Simulation summary

ωB97M(2)//PBE0-D3(BJ) predicts that the gas-phase reaction Al(tBu)3 + NH3 → Al(tBu)2(NH2) + isobutane (remark: not checked against measurements) has a ΔH_298K for the reaction of -130.8 kJ/mol.

ωB97M(2)//PBE0-D3(BJ) gives the gas-phase reaction CH3CHCHN(CH3)CH3 → HN(CH3)2 + CH3CCH (remark: not checked against measurements) a ΔH_298K of reaction of 141.3 kJ/mol.

ωB97M-V//PBE0-D3(BJ) gives the gas-phase reaction CH3C(CH2)NH2 → CH2C(CH2)NH2 + H (remark: not checked against measurements) a ΔH_298K of reaction of 375.8 kJ/mol.

PBE0-D3(BJ) predicts that the gas-phase reaction Ru(EtCp)(dmpd) + H2O → Ru(EtCp)(OH) + Hdmpd (dmpd: 2,4-dimethylpentadienyl) (remark: not checked against measurements) has a ΔH_298K for the reaction of 189.6 kJ/mol and a reaction entropy change at 298 K, 1 bar of 82 J/(mol K).